Task: estimate the transition-state theory on RPBE with PBEsol's prefactor result for a single adatom of Co on Cu(100) with one quarter of its top-layer sites taken by Mn (remark: not checked against measurements; the added element's arrangement is assumed; the prefactor is assumed, and may be tenfold off).
Answer: exchange rate per path with a surface atom at 25 °C 2.6 s⁻¹, exchange rate per path with a surface atom at 100 °C 740 s⁻¹, exchange rate per path with a surface atom at 250 °C 470000 s⁻¹ and exchange rate per path with a surface atom at 400 °C 1.7e+07 s⁻¹